First-principles data

Y3Mg3IrCuAl in P-6 / DFT-r2SCAN / density of states at the Fermi level: 0.80 per eV per atom
CaPtAs in I41md / DFT-r2SCAN / density of states at the Fermi level: 0.35 per eV per atom
HfTi2Ni2Pd2As4 in Pm / DFT-r2SCAN / density of states at the Fermi level: 0.16 per eV per atom
Fe4PtAl5 in P4/mmm / DFT-r2SCAN / density of states at the Fermi level: 0.46 per eV per atom
CaMg3Ag4 in P4/mmm / DFT-r2SCAN / density of states at the Fermi level: 0.35 per eV per atom
WO2I2 in P4/mmm / r2SCAN+rVV10 / density of states at the Fermi level: 0.17 per eV per atom
Ta3WMn2 in P4/mmm / DFT-r2SCAN / density of states at the Fermi level: 0.67 per eV per atom
Pd4AuIn in C2/m / DFT-r2SCAN / density of states at the Fermi level: 0.39 per eV per atom